Computed values

| Formula | Case | Method | Remark | Average Bader charge per cation in cation layer 1 from the higher-E_vac surface [e] | Average Bader charge per cation in cation layer 2 from the higher-E_vac surface [e] | Average Bader charge per cation in cation layer 3 from the higher-E_vac surface [e] | Average Bader charge per cation in cation layer 4 from the higher-E_vac surface [e] | Average Bader charge per cation in cation layer 5 from the higher-E_vac surface [e] |
|---|---|---|---|---|---|---|---|---|
| t-Hf₀.₅Zr₀.₅O₂ (101) slab in vacuum (P42/nmc, 5 cation layers) | indexed on a 3.6 × 3.6 × 5.2 Å cell, Hf and Zr in alternate planes, in-plane lattice relaxed, with areas as cut, bare | r2SCAN+rVV10 | not checked against measurements | 2.68 | 2.68 | 2.68 | 2.68 | 2.68 |